pristine Cu(111), surface Cu atom (bonded to 9 Cu, and to Cl of the adsorbate; 0.1 Å above the adsorbate-free surface's top heavy atom; one of 3 alike) beside intact adsorbed Al2Cl6, θ = 1.14 nm⁻² by r²SCAN on r²SCAN+rVV10 geometries (remark: partly dissociated, with a bond stretched by over 18%; at best metastable, as a reacted form is lower) -> ground-state QTAIM charge of Cu 0.09 e, final-state partial charge on Cu from Bader analysis, including the charge of the core hole 0.58 e, peak-to-peak variation of the initial-state copper 2p3/2 shift among like atoms 0.10 eV